Computed values

r²SCAN+U gives CaMnF₆(011̄2) in R3̄, #148 (F-terminated, with 2 F beneath, from the bulk band edges) an electron affinity of 5.94 eV.
hybrid DFT (HSE06) predicts that the (01-15) surface of delafossite AgFeO2 in R-3m (ending in half a plane of Ag over O, from the bulk band edges) has an electron affinity of 3.09 eV.
DFT (r2SCAN) gives Aurivillius-phase SrBi₂Nb₂O₉(110) in Cmc2₁, #36 (O-terminated, with O, Bi and NbO beneath, from the bulk band edges) an electron affinity of 3.97 eV.
DFT (r2SCAN) gives Mg₂GaVN₄(010) in Pmn2₁, #31 (Mg₂N₂-terminated, with GaVN beneath, from the bulk band edges) an electron affinity of 2.16 eV.
hybrid DFT (HSE06) predicts that beta-MoO₃(102) in P2₁/c, #14 (O-terminated, with MoO beneath, from the bulk band edges) has an electron affinity of 6.19 eV. In the lab, MoO3 (Pnma) shows an electron affinity of 6.4 eV.
DFT (r2SCAN) gives Mg₂Nb₂O₇(110) in C2/m, #12 (O-terminated, with O and Mg beneath, from the bulk band edges) an electron affinity of 4.09 eV.
r²SCAN+rVV10 predicts that HgP₂(0001) in P6₃/mmc, #194 (P-terminated, with P beneath, from the bulk band edges) has an electron affinity of 4.67 eV.
hybrid DFT (HSE06) predicts that Ba₂MnTaO₆(001) in I4/mmm, #139 (MnTaO₄-terminated, with O beneath, from the bulk band edges) has an electron affinity of 3.83 eV.
DFT (r2SCAN) gives a (011)-oriented surface of Al₂(B₃O₇)(OH) in Pnma, #62 (Al-terminated, with H beneath, from the bulk band edges) an electron affinity of 2.55 eV.
r²SCAN+U predicts that FeSbO₄(010) in Cmmm, #65 (O-terminated, with FeSbO₂ beneath, from the bulk band edges) has an electron affinity of 5.73 eV.
hybrid DFT (HSE06) gives Zn₂InGaO₅(101̄0) in P6₃/mmc, #194 (Zn₂O₃-terminated, with In₂Ga₂O₄ beneath, from the bulk band edges) an electron affinity of 4.17 eV.
hybrid DFT (HSE06) predicts that ScIn(AsO₄)₂(101) in I4̄m2, #119 (In-terminated, with 2 O beneath, from the bulk band edges) has an electron affinity of 3.23 eV.
hybrid DFT (HSE06) predicts that TiSnO₄(010) in Cmmm, #65 (O-terminated, with TiSnO₂ beneath, from the bulk band edges) has an electron affinity of 4.93 eV.
r²SCAN+U predicts that the (001) surface of CsCrP2O7 in P21/c (ending in O over O and Cs, from the bulk band edges) has an electron affinity of 3.49 eV.
r²SCAN+rVV10 predicts that Rb₂GeS₃(201̄) in C2/m, #12 (Rb-terminated, with S beneath, from the bulk band edges) has an electron affinity of 2.04 eV.
DFT (r2SCAN) predicts that type-I clathrate Si(110) (Si-terminated, with Si and 2 Si beneath, from the bulk band edges) has an electron affinity of 4.22 eV. When Si (cubic, Fd-3m) is measured, the electron affinity is 4.01 eV.